DFT results

An O atom (neighbours In at 2.07 Å (which has 6 O), In at 2.16 Å (6 O), In at 2.19 Å (5 O), In at 2.21 Å (5 O)) in amorphous In-Ga oxide (In:Ga = 1:1) (defect-free, quenched sample 7) was studied in r2SCAN ΔSCF (remark: not checked against measurements; a learned potential made the glass), where its O 1s core-level shift (CLS) from the mean O binding energy in the pristine film equals 0.18 eV.
A Co atom (in C11H10Co2O5; bonded to 5 C, and to 2 Co of the surface) of the adsorbed product of the step CCTBA → CO* + C11H10Co2O5* (CCTBA dissociates at its Co-C bond) on pristine Co(0001) (adsorbate coverage of 1.19 per nm²) was studied in r2SCAN ΔSCF on r2SCAN+rVV10 geometries (remark: not checked against measurements; the product may have lower forms; less sure for a transition metal in a compound), where its core-level Co 2p3/2 binding-energy shift (relative to Co bonded to 5 C and Co in gaseous CCTBA, after adding the adsorbate-free surface's work function) equals -2.77 eV, its initial-state part of the Co 2p3/2 shift (relative to Co bonded to 5 C and Co in gaseous CCTBA, after adding the adsorbate-free surface's work function) equals -0.41 eV and its final-state (screening) part of the Co 2p3/2 shift (relative to Co bonded to 5 C and Co in gaseous CCTBA, after adding the adsorbate-free surface's work function) equals -2.36 eV.